CH2 adsorbed on Ru(0001) precovered with 5.9 CH3 per nm², 1.02 nm² cell | rev-vdW-DF2 | shortest bond from adsorbate C to surface Ru: 2.05 Å | shortest bond from adsorbate H to surface Ru: 1.75 Å | longest C-H bond length within the adsorbate: 1.26 Å
CH2CHCC adsorbed on Al/Ru-terminated RuAl(110) | rev-vdW-DF2 | shortest bond from adsorbate C to surface Ru: 1.96 Å | shortest bond from adsorbate C to surface Al: 2.10 Å | longest C-C bond length within the adsorbate: 1.46 Å | longest C-H bond length within the adsorbate: 1.14 Å